First-principles data

## a-InGaZnO$_4$ cooled at a rate of 270 × 10¹² K/s, O atom (bonded to 1 Ga and 2 Zn; 3.30 Å from the defect) at an O vacancy (charge 0; the missing O was bonded to 1 In and 3 Zn; nearest metals In at 1.4 Å, Zn at 1.7 Å, Zn at 2.1 Å, Zn at 2.4 Å and Ga at 3.7 Å)
HSE06 on r²SCAN geometries results
remark: such values missed their lab check; a learned potential made the glass
nuclear quadrupole coupling constant C_Q of ¹⁷O: 3.42 MHz